At the MACE-MPA-0 (machine-learned potential) level, a neutral H interstitial in 2H-TaS2 (P63/mmc) (24-atom cell, Ta-rich) (remark: doubtful: it includes the strain energy of another functional's geometry) shows a formation enthalpy of -0.2 eV.
According to DFT (PBEsol), La2ScAlO6 (R-3) has an atomic volume of 12 Å³/atom.